Calculated properties

compound & case & functional & remark & ground-state Bader charge of Al [e] & Bader charge of Al with the core hole (hole charge included) [e] \\
\hline
partially F-terminated AlN(0001) (three F to every four top Al atoms) & surface Al atom (bonded to 3 N, and to Br of the adsorbate; 1.8 Å below the adsorbate-free surface's top heavy atom) beside intact adsorbed HBr, 1.00 nm⁻² coverage & r²SCAN on r²SCAN+rVV10 geometries & the slab has an unscreened polarization field; at best metastable, as a reacted form is lower; a bond of the surface opens & 2.38 & 2.54 \\
hydroxylated α-Al$_{2}$O$_{3}$(0001) (5.1 terminal OH/nm², 5.1 bridging OH/nm²) & surface Al atom (bonded to 3 O, and to F of the adsorbate; 1.7 Å below the adsorbate-free surface's top heavy atom) beside reacted HF (split into F (on Al) and H2O (with OH from the slab, with no bond to the surface)), 0.73 nm⁻² coverage & r²SCAN on r²SCAN+rVV10 geometries & other products may be lower & 2.49 & 3.00 \\
clean Al(111) & surface Al atom (bonded to 9 Al, and to Cl of the adsorbate; 0.2 Å above the adsorbate-free surface's top heavy atom) beside the adsorbed product of the step SiH2Cl* → SiH2* + Cl* (earlier: SiH2Cl2 dissociates at its bond to Cl), 0.91 nm⁻² coverage & r²SCAN on r²SCAN+rVV10 geometries & the product may have lower forms & 0.75 & -0.47 \\